First-principles data

[HSE06 on r²SCAN geometries] amorphous oxide of Ga and Zn in the atomic ratio 5:1, O atom (bonded to 2 Ga and 1 Zn; 2.44 Å from the defect) at an O vacancy (charge +2; the missing O was bonded to 3 Ga; nearest metals Ga at 1.7 Å, Ga at 2.4 Å, Ga at 2.7 Å, Ga at 2.9 Å and Ga at 3.2 Å) (remark: such values missed their lab check; a learned potential made the glass): NQCC C_Q for ¹⁷O = 6.50 MHz
[HSE] Ga DB (N_3 back-bonds) with added Cl near the SiO₂/GaN(11̄00) interface, in the GaN, 0.6 Å away from interface 1 (remark: one site in one model; the site was built around H, so may be tight; a lower structure may be missing; not checked against measurements): E_pass (vs. Cl₂ molecules, EF at GaN midgap, exothermic if negative) = -0.36 eV, energy of passivation by HCl with release of 1/2 H₂ (exothermic if negative), Fermi level at mid-gap of GaN = 0.62 eV
[r²SCAN] amorphous InGaZnO4, metal with the most spin at an O vacancy holding one H (charge 0; with one electron trapped on metals) (remark: not checked against measurements; a learned potential made the glass; this method's Ga and In couplings were 30 to 70% too small in two measured radicals; the isotropic part lacks core polarization; such forms are almost never the stable ones; most sites may ionize in a larger cell; some sites aren't minima in HSE06; some sites ionize in HSE06; some sites have a separate and much higher structure than the next lower charge's): isotropic ¹¹⁵In hfcc, mean across 21 sites where it is In = 4369 MHz, A_iso(¹¹⁵In) (min. of 21 sites where that metal is In) = 1331 MHz, maximum ¹¹⁵In a_iso across the 21 sites where that metal is indium = 7693 MHz, 1σ of the isotropic ¹¹⁵In HFC over 21 sites where that metal is In = 1820 MHz, isotropic ¹¹⁵In hyperfine coupling (mean over the 3 sites where it's bonded to 3 O and 1 H) = 4615 MHz, isotropic ¹¹⁵In hfcc, average of the 10 sites where it's bound to 4 O = 4658 MHz
[RPBE//rev-vdW-DF2] N₂H₄* → NH₂NH* + H* on Mo(110) already carrying 5.3 × 10¹⁴ Cl adatoms/cm², lateral cell area: 1.12 nm² (remark: the layer rearranges into a higher form than its reference, and a lower one may exist; any barrier to entering the layer is left out): ETS relative to the gas-phase reactant = 0.27 eV
[rev-vdW-DF2 on r²SCAN+rVV10 geometries] a-As₂Se₃, one He atom (remark: not checked against measurements; a learned potential made the glass): solution energy at the most stable site (relative to the free gas, negative if bound, median of 5 cells) = 0.02 eV
[r²SCAN] C on Si's site with added H near the interface of pseudomorphic Si0.75Ge0.25 on Si(001), at a depth of 3.4 Å in the Si from interface 1 (remark: one site in one model; this method missed its lab check): C–H bond length in charge state 0 = 1.122 Å, harmonic-approximation C-H stretch wavenumber ν̃ at q = 0 = 2547 cm-1, C-H stretching-mode wavenumber including anharmonicity, charge state 0 = 2171 cm-1, harmonic C-D bond-stretching wavenumber, charge state q = 0 = 1870 cm-1, ν_anh(C-D), charge 0 = 1679 cm-1
[DD-r²SCAN] ordered Hf₀.₅Zr₀.₅O₂ (Pc, #7), (N_O–N_O) defect complex, chemically ordered alloy, most stable configuration at every charge state (remark: not checked against measurements): defect relaxation volume in charge state +3 at EF = E_VBM = 11.5 Å3, relaxation volume in charge state +3 with the Fermi level at the conduction band minimum = 18.0 Å3
[RPBE ΔSCF on r²SCAN+rVV10 geometries] structurally distorted (100)-oriented cubic TaN with a bare surface, C atom (bonded to O and W; one of 4 alike) of intact adsorbed W(CO)6, 0.65 nm⁻² coverage (remark: its lab check passed, but had no case like this; the thin slab distorts; the surface is metastable, as it has a lower form; a lower magnetic state wasn't used; the slab is probably too thin, so it may be 0.4 eV off): EB(C 1s) (EF = 0, calibrated to one experimental line) = 285.99 eV